First-principles data

We ran PBE on Ag2Sb [R-3m] and found that its electronic DOS in a window of about ±0.2 eV centered on the Fermi energy is 0.291 states/eV per atom and its average Fermi velocity is 11.14 10⁵ m/s.